tetragonal GeSi<sub>2</sub>Sn (space group P-4m2), Sb-for-Sn substitution (Sb<sub>Sn</sub>), under +2% of biaxial strain in the (001) plane, 1 in 8 by LDA (remark: doubtful: it includes the strain energy of another functional's geometry) → ΔE<sub>sub</sub> 0.53 eV
Mg2Hg2S3Se (space group R3m) by r²SCAN → volume 25.2 Å³/atom
orthorhombic Ta<sub>2</sub>O<sub>5</sub> (tantalum pentoxide) (space group Cmmm), neutral O monovacancy (V<sub>O</sub>) (site 2 of 3), 28-atom cell, Ta-rich by PET-OMat-S (machine-learned potential) → formation enthalpy 1.90 eV
monoclinic AgGeNaS<sub>3</sub> (space group P2<sub>1</sub>) by r2SCAN0 → theoretical electronic band gap 3.58 eV
orthorhombic Ge<sub>5</sub>Si<sub>3</sub>Sn<sub>2</sub> (space group Imm2) by PBE (remark: doubtful) → Voigt–Reuss–Hill shear modulus 41.99 GPa, Hill-averaged Young's modulus 102.0 GPa, Voigt-Reuss-Hill Poisson ratio ν<sub>VRH</sub> 0.214, hardness (Vickers, empirical estimate) 6.340 GPa
cubic HgTe (mercury telluride) (space group F-43m), (110) slab, 7.1 Å film by PBEsol (remark: doubtful: it includes the strain energy of another functional's geometry) → surface energy per unit area 0.20 J/m²
HfSnS4 (space group P3m1), P substituting for S (site 3 of 4), 1 in 16 by LDA (remark: doubtful) → total spin moment m<sub>s</sub> of the cell 0.075 Bohr magnetons, largest single-site spin moment (m<sub>max</sub>) 0.012 Bohr magnetons
hexagonal SSe<sub>2</sub>Y<sub>2</sub> (space group P-6m2), under -1% of biaxial strain in the (0001) plane (on the ordered crystal's own axes) by HSE06@PBE → theoretical widest gap in the density of states around E<sub>F</sub> 1.833 eV, theoretical ε(lowest unoccupied) − ε(highest occupied) 1.833 eV
trigonal MgSSeZn (space group P3m1), neutral Mg monovacancy (V<sub>Mg</sub>), 36-atom cell by HSE06 → theoretical ε(lowest unoccupied) − ε(highest occupied) 0.781 eV
MoSi<sub>2</sub> (molybdenum disilicide), (100) film, about 8 Å thick, with W for the outermost Mo by r²SCAN → DOS near E<sub>F</sub> (about ±0.2 eV) 0.539 states/eV per atom
rhombohedral CoFeSi<sub>4</sub> (space group R-3m) by r²SCAN → volume 12.6 Å³/atom
cubic GaIn<sub>3</sub>N<sub>4</sub> (space group P-43m) by PET-OMat-S (machine-learned potential) → volume 14.9 Å³/atom
rutile germanium dioxide (space group P4<sub>2</sub>/mnm), (100) slab, 6.6 Å film by PBE+D3(BJ) → ionization potential 8.46 eV
rutile (titanium dioxide), (100) slab, 11.6 Å film by MACE-MPA-0 (machine-learned potential) → surface energy per unit area 0.60 J/m² [expt.: TiO2 (rutile, P42/mnm): mean surface energy = 2.2 J/m² (surface enthalpy)]
monoclinic CGeSi<sub>6</sub> (space group Pm) by r²SCAN (remark: doubtful: it includes the strain energy of another functional's geometry) → mixing enthalpy with respect to P2/m GeSi<sub>3</sub> and P2/m CSi<sub>3</sub> 12.17 meV per atom
MgZnSe2, (11-20) film, about 10 Å thick by revPBE+D3(BJ) → ionization potential 5.86 eV
C11b niobium disilicide (space group I4/mmm), (001) slab, 8.2 Å film by PBEsol → nearest-neighbor distance averaged over all atoms 2.531 Å, vertical distance between the film's topmost and bottommost nuclei 6.297 Å, shortest interatomic distance 2.518 Å
rhombohedral Li<sub>2</sub>MoO<sub>6</sub>Ti (space group R3), Zn-for-Li substitution (Zn<sub>Li</sub>) (6-fold site), 25% Zn by PW91 (remark: doubtful) → total spin moment m<sub>s</sub> of the cell 1 Bohr magnetons, largest single-site spin moment (m<sub>max</sub>) 0.498 Bohr magnetons
In4Te2SeS (space group Cm), nanosheet, 1 layer by PBE+D3(BJ) → ΔH<sub>f</sub> -0.31 eV per atom
trigonal C<sub>2</sub>Ge<sub>5</sub>Si (space group P3m1), (11-20) slab, 5.4 Å film by PBEsol → work function 4.74 eV
cubic NiSi<sub>2</sub> (nickel disilicide) (space group Fm-3m), Fe-for-Ni substitution (Fe<sub>Ni</sub>), 1 in 16 by r²SCAN (remark: doubtful) → DOS near E<sub>F</sub> (about ±0.4 eV) 0.253 states/eV per atom
trigonal AlAsGaSb (space group P3m1), (11-20) slab, 4.2 Å film by HSE06@PBE → conduction band minimum below the vacuum level 3.46 eV
orthorhombic AlGa<sub>2</sub>In<sub>5</sub>Sb<sub>8</sub> (space group Amm2), neutral In antisite on the Sb site (In<sub>Sb</sub>) (next to 2 Ga and 2 In), 32-atom cell, from the pure elements by MACE-MPA-0+D3(BJ) (machine-learned potential) → formation enthalpy 0.91 eV
rhombohedral LaFeO3 (space group R-3c), neutral La vacancy, 30-atom cell by LDA → total spin moment m<sub>s</sub> of the cell 1 Bohr magnetons, largest single-site spin moment (m<sub>max</sub>) 3.736 Bohr magnetons